crystal & symmetry & theory & mean Bader basin volume V$_{Bader}$ of Ga [Å³] & mean Bader basin volume V$_{Bader}$ of Ge [Å³] & mean Bader basin volume V$_{Bader}$ of As [Å³] & mean Bader basin volume V$_{Bader}$ of Se [Å³] \\
\hline
GaGeAsSe & #156 & r2SCAN+rVV10 & 16.3 & 20.9 & 29.0 & 31.6 \\